Formula	Symmetry	Functional	Formation energy per atom [eV/atom]
WSb2Se5	P1	r2SCAN+rVV10	-0.36